wurtzite Zn0.67Mg0.33O with Ge on 4.17% of the cation sites and compensating vacancies on 4.17% of the cation sites, stress-free, one quasi-random Zn28Mg16Ge2O48 cell | HSE06 hybrid DFT (remark: not checked against measurements) | basal-plane static dielectric constant at fixed strain 7.25 | static dielectric constant along c at fixed strain 8.56